Simulation summary

formula	space group	system	method	remark	result
Ga5PAs4	R3m	(11-20) surface, 6.0 Å film	PET-OMAD-S+D3(BJ) (machine-learned potential)	-	surface energy 0.99 J/m²
hexagonal ordered W₀.₅Mo₀.₅N	P6₃/mmc, No. 194	(112̄0) slab, 7.0 Å film	GGA-PBE	doubtful: it includes the strain energy of another functional's geometry	surface energy 2.37 J/m²
In2GaAlO6	P-6m2	neutral O vacancy (next to 3 Ga), 30-atom cell, from the pure elements	PBE+D3(BJ)	doubtful: it includes the strain energy of another functional's geometry	defect formation energy 4.21 eV
alpha-platinic oxide	P3̄m1, No. 164	2D slab, 2 layers	HSE06@PBE	-	ionization potential 8.05 eV
Ag5Pb2O6	P-31m	Sn substituting for Pb, 1 in 4	PET-OMat-S (machine-learned potential)	-	substitution energy -1.96 eV
trigonal MnFeNi	P3m1, No. 156	-	GGA-PBEsol	-	elastic Debye temperature 602.0 K
CdI2-type anhydrous magnesium chloride	-	neutral chlorine vacancy defect (Vac_Cl), 27-atom cell, Mg-rich	MACE-MPA-0+D3(BJ) (machine-learned potential)	-	defect formation energy 0.38 eV
trigonal TiCoSi	P31m, No. 157	neutral silicon vacancy defect (Vac_Si) (next to 3 Co and 6 Ti), 27-atom cell, from the pure elements	r2SCAN meta-GGA	-	defect formation energy 3.51 eV